Calculated properties

According to r2SCAN+U, the vanadium tungsten oxide V<sub>2</sub>WO<sub>8</sub> (#59) has a B<sub>0</sub> of 100 GPa.

According to r2SCAN+rVV10, Be<sub>3</sub>SiAs<sub>2</sub>Te<sub>2</sub> (#115) has a B<sub>0</sub> of 73 GPa.

At the r²SCAN level, the praseodymium osmium silicide PrOs<sub>2</sub>Si<sub>2</sub> (#139) (remark: 4f moments left out) shows a net spin moment of 0.00 μB/atom.

At the isotropic Eliashberg theory in r2SCAN level, Nb<sub>4</sub>C<sub>3</sub>Br<sub>2</sub> (#164) (spin-orbit: if heavy) shows an isotropic Eliashberg T<sub>c</sub> of 5.2 K.

According to r²SCAN, the potassium barium niobium oxide K<sub>3</sub>BaNb<sub>4</sub>O<sub>12</sub> (#229) has a G of 121 GPa and an elastic modulus (E) of 300 GPa.

At the HSE06 level, LiTaO2 (P63/mmc) shows a volume of 9.4 Å³ per atom.

At the r²SCAN level, Lu<sub>3</sub>SiSe<sub>2</sub> (#71) shows a B<sub>0</sub> of 80 GPa.

At the r2SCAN+DMFT at 600 K with a fixed double counting level, Ta<sub>4</sub>Co<sub>25</sub> intermetallic (#217) shows a relative change in resistivity for a tenfold reduction in the assumed scattering rate of 11 % and a κ<sub>el</sub> (DMFT, PM phase, T = 600 K) of 14.3 W/mK.

According to r²SCAN, the (11-20) facet of Dy-Ni-Al compound DyNi3Al9 (R32, rhombohedral) (spin-paired calculation) has an E<sub>surf</sub> of 1.65 J/m^2.

At the r²SCAN level, the yttrium germanide YGe<sub>3</sub> (#65) shows a width of the photon-energy interval showing hyperbolic behaviour of 0.00 eV, a C*<sub>ab</sub> of 5, a L* of 83, an a* (redness/greenness) of 0.00, a b* value of 5 and a minimum principal-axis plasma energy ħω_p,min of 2.54 eV.

According to Boltzmann equation in r2SCAN, AcPaO4 (R-3m) (temperature: 300) has an orientationally averaged κ<sub>lat</sub> at 300 K from r2SCAN of 7.2 W/mK, a minimum principal component of κ<sub>ph</sub>(300 K) from the BTE at the r²SCAN level of 6.21 W/mK, a lattice thermal conductivity anisotropy ratio κ<sub>max</sub>/κ<sub>min</sub> at 300 K (BTE, r2SCAN) of 1.47, a mean relative phonon linewidth at 300 K (BTE, r2SCAN) of 2.56 % and an off-diagonal fraction κ<sub>OD</sub>/κ<sub>L</sub> at 300 K (BTE, r2SCAN) of 3.67 %.

According to r²SCAN, Ti<sub>4</sub>CO<sub>2</sub> (#65) has a volume of 10.9 Å³ per atom.